Computed values

[DD-PBE0] orthorhombic SiS₂, rhodium atom occupying a silicon lattice site, 10% Rh substitution: calculated gap between filled and empty levels = 2.121 eV, net spin moment of the cell = 1 μB, largest spin moment on one atom = 0.521 μB
[r2SCAN+rVV10] BaCuO₂ in P3₁21: density of states within about 0.4 eV of the Fermi level = 0.510 states/eV per atom
[r2SCAN] B2 CoAl in Pm-3m, Pb substituting for Al, 1 in 16: lattice constant a = 2.852 Å, mean distance from the doped site to its 8 nearest neighbours = 2.537 Å, change in volume per atom = 3.076 %
[r2SCAN] WC-type HfS(112̄0) surface, film 11.7 angstroms in thickness: surface energy = 2.03 J/m2
[PBEsol] RuRhZnSn in F4̄3m, gallium atom occupying a zinc lattice site, 1 of 8 replaced: density of states within about 0.4 eV of the Fermi level = 0.321 states/eV per atom
[HISS] SrZnOTe(112̄0) surface in P6₃mc, film 6.2 angstroms in thickness: calculated band gap = 3.57 eV
[PBEsol] LaTaO4 in Cmc21, C substituting for O (site 3 of 4), 1 in 16: substitution energy = 8.98 eV
[HSEsol] La₂PoH₄ in R3̄m, neutral polonium vacancy defect, 49-atom host supercell: calculated widest gap near the Fermi level = 1.450 eV, calculated gap between filled and empty levels = 0.637 eV
[PBEsol] ordered Zr₂Al₀.₇₅In₀.₂₅ in Imm2: volume = 20.4 Å³/atom
[PBEsol] KLiSO₄ in P6₃, neutral oxygen vacancy defect (2-fold site), pure-element reservoirs, 42-atom supercell: formation energy = 3.17 eV
[r2SCAN] MoVC2 in P-3m1, (10-10) surface, 9.9 Å film: surface energy = 2.10 J/m2
[PBEsol] Pb₂Sn₈SeSTe₈ in Cmmm: volume = 30.2 Å³/atom
[HSE06] PbSiO₃ in P2/c: calculated widest gap near the Fermi level = 4.235 eV, calculated gap between filled and empty levels = 4.235 eV
[rev-vdW-DF2] TiTaRu₂ in Cmmm, neutral ruthenium vacancy defect (8-fold site), 24-atom host supercell: density of states within about 0.4 eV of the Fermi level = 0.755 states/eV per atom
[HSEsol] ordered W₀.₅Mo₀.₅S₂, neutral sulfur on the tungsten site in a sheet, 24-atom host supercell: calculated gap between filled and empty levels = 0.666 eV
[PBEsol] Co₂N(112̄0) surface in P3̄1m, film 6.9 angstroms in thickness (remark: doubtful): surface energy = 2.16 J/m2
[LDA] ScAuAl in P6̄2c, zinc atom occupying a gold lattice site (next to 6 Al and 3 Sc), 1 of 12 replaced: density of states within about 0.4 eV of the Fermi level = 0.437 states/eV per atom
[TASK] Cs₃GaP₂ in P2₁/c, mercury atom occupying a gallium lattice site (site 1 of 2), 1 of 8 replaced: calculated widest gap near the Fermi level = 1.973 eV, calculated gap between filled and empty levels = 0.000 eV
[HSE06] Mo4SSe3Te4 in P1, neutral S-on-Mo antisite (next to 2 S, 2 Se and 2 Te), 24-atom cell: calculated gap between filled and empty levels = 0.000 eV
[DD-r2SCANH] chalcopyrite CuInTe₂, bismuth atom occupying a tellurium lattice site, 1 of 16 replaced: calculated widest gap near the Fermi level = 0.272 eV, largest spin moment on one atom = 0.194 μB; vs experiment: undoped CuInTe2 (chalcopyrite, I-42d): band gap 0.95 eV (298 K)
[r2SCAN+SOC] TaPt2 in I4/mmm, (001) surface, 16.8 Å film: calculated band gap = 0.00 eV
[HSE12s] Mg2ScNbO6 in R3, Ru substituting for Nb, 1 in 4: calculated widest gap near the Fermi level = 3.490 eV, calculated gap between filled and empty levels = 3.490 eV, net spin moment of the cell = 3 μB, largest spin moment on one atom = 1.971 μB
[PBEsol] La₇YCo₃ in P3, neutral yttrium on the lanthanum site (site 3 of 3), pure-element reservoirs, 33-atom supercell: formation energy = 0.00 eV
[HSE06] ZrSc₇Si in Fmm2: calculated band gap = 0.00 eV
[optB86b-vdW] BaIrNiCu in R3m, (11-20) surface, 8.4 Å film: density of states within about 0.2 eV of the Fermi level = 1.108 states/eV per atom
[PBEsol] HfSe4 in P4/mcc: elastic Debye temperature = 251.5 K
[MS0] Sn₄S₄Se₃Te in Cm, indium atom occupying a tin lattice site (site 3 of 3), 1 of 8 replaced (remark: doubtful: it includes the strain energy of another functional's geometry): substitution energy = 0.28 eV
[PBEsol] Sr₂ScPt₄Zn₃ in C222, copper atom occupying a zinc lattice site (5-fold site), 1 of 9 replaced (remark: doubtful: it relaxed to a cell whose proportions differ from the given one's by over 8%): substitution energy = 0.71 eV
[r2SCAN] Sc₇TaPt₂Pd₄Zn₂ in Cm, middle one of the dopant pairs: density of states within about 0.4 eV of the Fermi level = 0.680 states/eV per atom
[r2SCAN] Tl₂PdBr₄ in P4/mmm, neutral thallium vacancy defect, 28-atom host supercell: mean outward shift of the defect site's first shell of neighbours = 0.057 Å, largest shift of a host atom = 0.180 Å
[rVV10] HfSe₃ in P2₁/m, palladium atom occupying a selenium lattice site (site 3 of 3), 1 of 24 replaced: density of states within about 0.4 eV of the Fermi level = 0.178 states/eV per atom
[r2SCAN] MnSn4Te2Se3 in Cm: largest spin moment on one atom = 4.433 μB, energy of mixing from MnSn4Te5 and MnSn4Se5 in the I4 structure = 19.97 meV/atom